[DFT-HSE06] monoclinic Pd11SiIn4 (Cm), small pair separation (remark: doubtful: it includes the strain energy of another functional's geometry): defect pairing energy (negative when pairing is favourable) = -0.884 eV
[PET-OMat-S (machine-learned potential)] orthorhombic Ga2Cu2InMg7 (I2_12_12_1), distant dopant pair (remark: doubtful: the cell, or its vacuum, may be too small for this result): defect pairing energy (negative when pairing is favourable) = 0.007 eV